Calculated properties

rhombohedral LaAlO3 (space group R-3c, rhombohedral), As interstitial | r²SCAN with HSE06 band edges (remark: a lower state may be missing; r2SCAN misplaces the host's 4f levels; the host's gap may be too narrow) | (+/3+) thermodynamic transition level above the valence band edge 2.45 eV | (+/3+) thermodynamic transition level below the conduction band edge 2.87 eV | (-/+) thermodynamic transition level above the valence band edge 3.95 eV | (-/+) thermodynamic transition level below the conduction band edge 1.36 eV
BAs (110) surface (space group F-43m, cubic), slab thickness 18.6 Å, 1×1 surface unit cell, geometry optimized, interplanar distance at the cut 1.69 Å, mixed B/As termination on both faces, As at depth 1.86 Å from the uppermost atom | r2SCAN | z − z_bulk (z along the outward surface normal) 0.00 Å | in-plane shift Δr∥ from the bulk lattice site 0.02 Å | partial charge from Bader analysis -0.20 e | shortest arsenic-boron distance 2 Å
Cu (space group Fm-3m, cubic), substitutional Mn-Ti pair (both on Cu sites), supercell of 108 sites, antiferromagnetically aligned pair, relaxed distance 2.67 Å, unrelaxed 2.53 Å, 4 shared host neighbours | r2SCAN | Mn magnetic moment 3.78 μB | Ti magnetic moment 0.47 μB
diamond cubic Si (space group Fd-3m), interstitial Rh, charge +1, spin 1, about Td symmetry, nucleus: Si with 4 Si at 2.36 to 2.40 Å and 1 Rh at 2.75 Å, 2.75 Å from the atom with the most spin, mean of 6 alike | HSE06 (remark: rough, as it's sensitive to the k-mesh; the isotropic part lacks core polarization) | ²⁹Si HFC Axx (principal value of smallest magnitude) -1.77 MHz | ²⁹Si principal hyperfine coupling constant (intermediate in magnitude) -2.53 MHz | ²⁹Si HF tensor principal value Aii (largest in magnitude) -9.10 MHz
the transition state of the gas-phase oxidative addition Pt(CH3)2(CO) + SiH2Cl2 → Pt(SiH2Cl)(CH3)2Cl(CO), singlet path | ωB97X-D3(BJ) | interatomic distance R(Si-Cl) of the cleaving bond 2.19 Å | Mayer bond order (MBO) of the Si–Cl bond being broken 0.87 | d(Pt–Si) of the forming bond 2.56 Å | Mayer bond order of the incipient Pt···Si bond 0.48 | d(Pt–Cl) of the forming bond 2.46 Å | Mayer bond order of the incipient Pt···Cl bond 0.33
reaction Ru(Me-amd)2(CO)2* → Ru(Me-amd)(CO)2* + Me-amd* on Ru(0001) precovered with 1.9 Me-amd per nm², 1.59 nm² cell, Me-amd: N,N'-dimethylacetamidinate | rev-vdW-DF2 (remark: this method missed its lab check on clean surfaces' barriers; the clean surface was searched harder than the layer; it binds differently on the clean surface) | coverage-induced shift of the transition-state energy from its clean-surface value, both relative to the gas phase 1.38 eV
WSi2 (space group I4/mmm, tetragonal), unsupported 1.14-nm-thick nanosheet with (110) faces, made, thickness: 5 atomic layers, top-side adsorbate: ordered F at 5.6 atoms/nm², temperature: 300 K, transport direction: [1-1-1], partitioning: atomic-sphere projection | r2SCAN (remark: magnetic here, unlike the bulk, perhaps spuriously; functionals differ widely on its moments) | fraction of the ballistic conductance carried by the adsorbed F atoms 5.2 % | G_layer/G_total (ballistic, layer 1 from the top, W/Si) 34.8 % | G_layer/G_total (ballistic, layer 2 from the top, W/Si) 10.4 % | G_layer/G_total (ballistic, layer 3 from the top, W/Si) 9.3 % | G_layer/G_total (ballistic, layer 4 from the top, W/Si) 10.3 % | G_layer/G_total (ballistic, layer 5 from the top, W/Si) 30.1 %
amorphous phase of In-Ga-Zn-O with 2:1:3 cation stoichiometry, O atom (bonded to 1 In, 1 Ga and 2 Zn; 3.06 Å from the defect) at an O vacancy holding one H (charge -1; as H on metal; the missing O was bonded to 2 In and 2 Zn; nearest metals In at 1.4 Å, In at 2.3 Å, Zn at 2.4 Å, Zn at 3.1 Å and Zn at 3.1 Å) | r2SCAN (remark: such values missed their lab check; a learned potential made the glass; it may ionize in a larger cell; metals trap two of the electrons, and in HSE06 such forms are almost never as stable as charge +1) | ¹⁷O quadrupole coupling constant (C_Q) 2.13 MHz | electric field gradient asymmetry parameter 0.77
the second transition state in the aqueous cleavage of the Si-O bond of Si(C(CH3)3)(OH)2-OSiH3 (a cluster model of a low-k film or a silane's monolayer) by acid hydrolysis with H3O⁺, 3 further explicit waters, etchant at 1 mol/L, associative path; at this point: Si-O breaks | B3LYP-D4/C-PCM | interatomic distance r(Si-O) for the bond to the departing group 2.223 Å | modulus of the imaginary frequency ωi 88 cm^-1
a single H adatom on bare α-quartz SiO2(0001), closed by siloxane bridges | transition-state theory on r²SCAN+rVV10 (remark: this method missed its lab check on barriers; the prefactor is assumed, and may be tenfold off; only a scale, as the barrier is under 3 kT) | k_hop per path along the easiest direction (T = 25 °C) 4.2e+12 s⁻¹ | k_hop per path along the easiest direction (T = 100 °C) 5.7e+12 s⁻¹ | k_hop per path along the easiest direction (T = 250 °C) 8.7e+12 s⁻¹ | k_hop per path along the easiest direction (T = 400 °C) 1.2e+13 s⁻¹
perovskite BaTiO3 with 1 Bi for Ba and 1 K for Ba in 8 formula units, lowest arrangement found, stress-free, space group Cm | r²SCAN+rVV10 (remark: not checked against measurements; functionals give different space groups) | K effective coordination number 12.0 | maximum deviation of potassium from its ideal crystallographic position 0.09 Å | mean bond distance around Bi 2.370 Å | minimum first-shell bond length R_min of Bi 2.303 Å | Bi effective coordination number 5.3 | maximum deviation of bismuth from its ideal crystallographic position 0.65 Å
Ti2AlN (space group P63/mmc), Ga migration by the interstitial mechanism | PBEsol on r²SCAN geometries (remark: not checked against measurements) | in-plane migration barrier, (001) plane 0.18 eV | upper bound on the migration barrier for three-dimensional diffusion 8.32 eV | formation energy of the highest transition state for Ga migration, referenced to bulk Ga 1.82 eV
MgZnO2 (Pmc21) with Al on 3.12% of the Zn sites (6.6×10²⁰ cm⁻³), ordered alloy, periodic array of neutral dopants, at the undoped r2SCAN lattice, no spin-orbit coupling | LAK on r²SCAN geometries (remark: not checked against measurements) | EF − E_CBM 0.737 eV
gas-phase dissociation AlCl2(Me-amd) → AlCl2 + Me-amd, Me-amd: N,N'-dimethylacetamidinato | CCSD(T)//ωB97X-D3(BJ) (remark: not checked against measurements) | dissociation energy at 0 K 5.39 eV
amorphous indium-gallium oxide (3:1 In:Ga), O atom (bonded to 2 In and 1 Ga; to 3 In and 1 Ga without the defect; 1.69 Å from the defect) at an O vacancy (charge +2; the missing O was bonded to 2 In and 1 Ga; nearest metals Ga at 2.1 Å, In at 2.5 Å, In at 2.7 Å, In at 3.1 Å and In at 3.2 Å) | r2SCAN (remark: such values missed their lab check; a learned potential made the glass) | ¹⁷O quadrupole coupling constant (C_Q) 4.49 MHz | electric field gradient asymmetry parameter 0.77
baddeleyite-type HfO2, complex of a La atom occupying a Hf lattice site and a Ta atom occupying a Hf lattice site, minimum-energy configuration at every charge state | DD-r²SCAN (remark: not checked against measurements) | ΔV_rel (q = -1, EF = EV) 12.7 Å3 | Ω_rel for q = -1 with EF at the conduction-band minimum 11.5 Å3